{"compound": "Ga₃PAs₂", "space_group": "C2/m, no. 12", "system": "C2/m order with 50% unlike pairs", "method": "PET-OMat-S (machine-learned potential)", "remark": "doubtful", "relative energy vs. the C2/m ordering with 56% heteroatomic pairs [meV per atom]": -1.616}